Simulation summary

* Mo2 Si5 Ti4 (Ibam): r²SCAN compression modulus 181 GPa
* Ca1 Si2 Zn2 (C2/m): r2SCAN+rVV10 magnetic moment 0.00 μB/atom
* La5 Pb3 (P6_3/mcm): LDA volumetric mass density 8.38 g/cm³, energy relative to competing phases 31 meV/atom, density of states at the Fermi energy 1.55 per eV per atom
* Dy1 Hg1 Rb1 Te3 (Cmcm): HSE06 (remark: 4f levels left out) computed minimum direct energy gap 1.64 eV, computed band gap including spin-orbit coupling 1.42 eV
* niobium subcarbide (P-3m1), (01-12) surface plane: r²SCAN surface energy σ 2.70 J/m2
* Ga4AsP3 (P-43m), (100) surface: the study of adsorption in HSE06 (starting from r2SCAN's structures) CO adsorption energy (HSE06) -0.23 eV
* C3 Ta4 (R3m): RPBE energy of hydrogen adsorption with the revised Perdew–Burke–Ernzerhof (RPBE) functional -0.94 eV
* Ag1 Cd16 Hg7 S8 Se16 (P1): r2SCAN+rVV10 G 11 GPa, tensile modulus 32 GPa